With r²SCAN+U shifted to the HSE06 gap, we obtain for Mg6ZnVO8 (P4/mmm) a zero-frequency electronic refractive index of 1.81, an ε∞ of 3.28, a n(589 nm) of 1.84, a Δn (long-wavelength limit) of 0.020, a birefringence Δn at 589 nm of 0.026 and a direct absorption edge (α = 1 μm⁻¹) of 4.87 eV.
Calculations on Sr3MgGe2O8 (P-3m1) with r²SCAN shifted to the HSE06 gap yield a zero-frequency electronic refractive index of 1.77, an ε∞ of 3.13, a n(589 nm) of 1.79, a Δn (long-wavelength limit) of 0.055, a birefringence Δn at 589 nm of 0.057 and an Abbe number (νd) of 52.
Calculations on Cs2S2O8 (P21/c) with r²SCAN shifted to the HSE06 gap yield a zero-frequency electronic refractive index of 1.56, an ε∞ of 2.43, a n(589 nm) of 1.57, a Δn (long-wavelength limit) of 0.088, a birefringence Δn at 589 nm of 0.094 and an Abbe number (νd) of 72.
Calculations on GaZn3TlO6 (R3m) with r²SCAN shifted to the HSE06 gap yield a zero-frequency electronic refractive index of 2.05, an ε∞ of 4.20, a n(589 nm) of 2.21, a Δn (long-wavelength limit) of 0.009, a birefringence Δn at 589 nm of 0.025 and a direct absorption edge (α = 1 μm⁻¹) of 2.24 eV.
Calculations on Na5BiP4O14 (P-1) with r²SCAN shifted to the HSE06 gap yield a zero-frequency electronic refractive index of 1.65, an ε∞ of 2.71, a n(589 nm) of 1.66, a Δn (long-wavelength limit) of 0.024, a birefringence Δn at 589 nm of 0.026 and an Abbe number (νd) of 50.
Calculations on KMgInBr6 (P-31c) with r²SCAN+rVV10 shifted to the HSE06 gap yield a zero-frequency electronic refractive index of 1.81, an ε∞ of 3.28, a n(589 nm) of 1.85, a Δn (long-wavelength limit) of 0.026, a birefringence Δn at 589 nm of 0.032 and an Abbe number (νd) of 26.
With r²SCAN shifted to the HSE06 gap + spin-orbit coupling, we obtain for CaLaBiTe (R3m) a zero-frequency electronic refractive index of 3.30, an ε∞ of 10.9, a n(589 nm) of 3.32, a Δn (long-wavelength limit) of 0.095, a birefringence Δn at 589 nm of 0.099 and a direct absorption edge (α = 1 μm⁻¹) of 1.02 eV.
With r²SCAN+rVV10 shifted to the HSE06 gap, we obtain for C10H14N2O6S2 (P2_1/c) a zero-frequency electronic refractive index of 1.79, an ε∞ of 3.20, a n(589 nm) of 1.85, a Δn (long-wavelength limit) of 0.251, a birefringence Δn at 589 nm of 0.302 and an Abbe number (νd) of 17.
With r²SCAN shifted to the HSE06 gap, we obtain for YGdF6 (P-6) a zero-frequency electronic refractive index of 1.50, an ε∞ of 2.24, a n(589 nm) of 1.50, a Δn (long-wavelength limit) of 0.023, a birefringence Δn at 589 nm of 0.023 and an Abbe number (νd) of 120.
With r²SCAN+U shifted to the HSE06 gap, we obtain for Ca2MnCrO6 (P-1) a zero-frequency electronic refractive index of 2.58, an ε∞ of 6.65, a n(589 nm) of 3.23, a Δn (long-wavelength limit) of 0.183, a birefringence Δn at 589 nm of 0.702 and a direct absorption edge (α = 1 μm⁻¹) of 2.06 eV.
Calculations on Co3Yb2O8 (C2) with r²SCAN+U shifted to the HSE06 gap yield a zero-frequency electronic refractive index of 2.33, an ε∞ of 5.43, a n(589 nm) of 2.50, a Δn (long-wavelength limit) of 0.085, a birefringence Δn at 589 nm of 0.127 and a direct absorption edge (α = 1 μm⁻¹) of 2.52 eV.
Calculations on LuFrPo2 (R-3m) with r²SCAN+rVV10 shifted to the HSE06 gap yield a zero-frequency electronic refractive index of 2.71, an ε∞ of 7.36, a n(589 nm) of 3.21, a Δn (long-wavelength limit) of 0.082, a birefringence Δn at 589 nm of 0.042 and a direct absorption edge (α = 1 μm⁻¹) of 1.95 eV.
Calculations on C10H10Cl4N6Zn (Cmc2_1) with r²SCAN+rVV10 shifted to the HSE06 gap yield a zero-frequency electronic refractive index of 1.72, an ε∞ of 2.97, a n(589 nm) of 1.76, a Δn (long-wavelength limit) of 0.249, a birefringence Δn at 589 nm of 0.280 and an Abbe number (νd) of 27.
With r²SCAN+U shifted to the HSE06 gap, we obtain for CrCaLi2O4 (I-42m) a zero-frequency electronic refractive index of 1.89, an ε∞ of 3.56, a n(589 nm) of 1.93, a Δn (long-wavelength limit) of 0.009, a birefringence Δn at 589 nm of 0.010 and an Abbe number (νd) of 31.
Calculations on CdInAlCl6 (P312) with r²SCAN+rVV10 shifted to the HSE06 gap yield a zero-frequency electronic refractive index of 1.85, an ε∞ of 3.43, a n(589 nm) of 1.90, a Δn (long-wavelength limit) of 0.005, a birefringence Δn at 589 nm of 0.006 and an Abbe number (νd) of 23.
Calculations on Sm(HSeO3)(SeO3)·2H2O (P212121) with r²SCAN+rVV10 shifted to the HSE06 gap yield a zero-frequency electronic refractive index of 1.73, an ε∞ of 2.98, a n(589 nm) of 1.75, a Δn (long-wavelength limit) of 0.047, a birefringence Δn at 589 nm of 0.050 and an Abbe number (νd) of 44.
Calculations on CdHg2PbF8 (I-4m2) with r²SCAN shifted to the HSE06 gap yield a zero-frequency electronic refractive index of 1.78, an ε∞ of 3.18, a n(589 nm) of 1.83, a Δn (long-wavelength limit) of 0.004, a birefringence Δn at 589 nm of 0.005 and an Abbe number (νd) of 23.
Calculations on TiUNa2N4 (P2/m) with r²SCAN shifted to the HSE06 gap yield a zero-frequency electronic refractive index of 2.73, an ε∞ of 7.44, a n(589 nm) of 3.09, a Δn (long-wavelength limit) of 0.777, a birefringence Δn at 589 nm of 1.020 and a direct absorption edge (α = 1 μm⁻¹) of 2.10 eV.
Calculations on TiO(SeO4) (Pnma) with r²SCAN shifted to the HSE06 gap yield a zero-frequency electronic refractive index of 1.89, an ε∞ of 3.59, a n(589 nm) of 1.96, a Δn (long-wavelength limit) of 0.168, a birefringence Δn at 589 nm of 0.201 and an Abbe number (νd) of 19.
Calculations on EuGaF6 (Fm-3m) with r²SCAN shifted to the HSE06 gap yield a zero-frequency electronic refractive index of 1.36, an ε∞ of 1.85, a n(589 nm) of 1.37, an Abbe number (νd) of 110, a direct absorption edge (α = 1 μm⁻¹) of 5.24 eV and a calculated blueshift of the absorption onset from the bandgap of 0.13 eV.
With r²SCAN shifted to the HSE06 gap, we obtain for PuPa2SrO8 (I-4m2) a zero-frequency electronic refractive index of 2.19, an ε∞ of 4.78, a n(589 nm) of 2.25, a Δn (long-wavelength limit) of 0.009, a birefringence Δn at 589 nm of 0.012 and an Abbe number (νd) of 26.
Calculations on GaSm3O6 (Cmc2_1) with r²SCAN shifted to the HSE06 gap yield a zero-frequency electronic refractive index of 1.94, an ε∞ of 3.75, a n(589 nm) of 1.97, a Δn (long-wavelength limit) of 0.026, a birefringence Δn at 589 nm of 0.027 and an Abbe number (νd) of 44.
Calculations on Rh5CsS8 (C2/m) with r²SCAN shifted to the HSE06 gap yield a zero-frequency electronic refractive index of 3.61, an ε∞ of 13.0, a n(589 nm) of 4.91, a Δn (long-wavelength limit) of 0.346, a birefringence Δn at 589 nm of 1.665 and a direct absorption edge (α = 1 μm⁻¹) of 1.74 eV.
With r²SCAN+rVV10 shifted to the HSE06 gap, we obtain for BiBa4PO (I4mm) a zero-frequency electronic refractive index of 2.83, an ε∞ of 8.00, a n(589 nm) of 3.36, a Δn (long-wavelength limit) of 0.052, a birefringence Δn at 589 nm of 0.353 and a direct absorption edge (α = 1 μm⁻¹) of 1.14 eV.
With r²SCAN shifted to the HSE06 gap, we obtain for CuSeO4 (cupric selenate) (C222_1) a zero-frequency electronic refractive index of 1.77, an ε∞ of 3.14, a n(589 nm) of 1.81, a Δn (long-wavelength limit) of 0.083, a birefringence Δn at 589 nm of 0.095 and an Abbe number (νd) of 28.
Calculations on Pr2OCl3 (C2/m) with r²SCAN+rVV10 shifted to the HSE06 gap yield a zero-frequency electronic refractive index of 2.32, an ε∞ of 5.37, a n(589 nm) of 2.50, a Δn (long-wavelength limit) of 0.134, a birefringence Δn at 589 nm of 1.054 and a direct absorption edge (α = 1 μm⁻¹) of 1.68 eV.
Calculations on ZrPr2Cs2Se6 (C2/m) with r²SCAN+rVV10 shifted to the HSE06 gap yield a zero-frequency electronic refractive index of 2.36, an ε∞ of 5.59, a n(589 nm) of 2.61, a Δn (long-wavelength limit) of 0.187, a birefringence Δn at 589 nm of 0.313 and a direct absorption edge (α = 1 μm⁻¹) of 2.87 eV.
With r²SCAN+rVV10 shifted to the HSE06 gap, we obtain for UCuI6 (C2) a zero-frequency electronic refractive index of 2.47, an ε∞ of 6.12, a n(589 nm) of 2.53, a Δn (long-wavelength limit) of 0.329, a birefringence Δn at 589 nm of 0.393 and a direct absorption edge (α = 1 μm⁻¹) of 1.38 eV.
With r²SCAN+rVV10 shifted to the HSE06 gap, we obtain for ZrLa3Rb3Se8 (R-3m) a zero-frequency electronic refractive index of 2.30, an ε∞ of 5.30, a n(589 nm) of 2.52, a Δn (long-wavelength limit) of 0.184, a birefringence Δn at 589 nm of 0.277 and a direct absorption edge (α = 1 μm⁻¹) of 2.73 eV.
With r²SCAN shifted to the HSE06 gap, we obtain for DyTl3As2O6 (P-3m1) a zero-frequency electronic refractive index of 2.17, an ε∞ of 4.73, a n(589 nm) of 2.27, a Δn (long-wavelength limit) of 0.019, a birefringence Δn at 589 nm of 0.042 and an Abbe number (νd) of 17.
Calculations on C10H10ClCrNO3 (P-1) with r²SCAN+rVV10 shifted to the HSE06 gap yield a zero-frequency electronic refractive index of 1.90, an ε∞ of 3.60, a n(589 nm) of 1.98, a Δn (long-wavelength limit) of 0.448, a birefringence Δn at 589 nm of 0.527 and an Abbe number (νd) of 13.
With r²SCAN+rVV10 shifted to the HSE06 gap, we obtain for C4H7N3O4S (P2_1/c) a zero-frequency electronic refractive index of 1.71, an ε∞ of 2.93, a n(589 nm) of 1.75, a Δn (long-wavelength limit) of 0.148, a birefringence Δn at 589 nm of 0.160 and an Abbe number (νd) of 27.